When MnVBi2Br2 in Pm, #6 is calculated with PBEsol (remark: not the ground state), the average nearest-neighbor distance at the 3-coordinate Bi site is 2.842 Å.

We ran PBE+D3(BJ) on AlNbBi2Cl2 in P2/m and found that its average nearest-neighbor distance at the 3-coordinate Bi site is 2.930 Å.

We ran r2SCAN on AgHgBiS3 in Cc, #9 and found that its average nearest-neighbor distance at the 3-coordinate Bi site is 2.659 Å.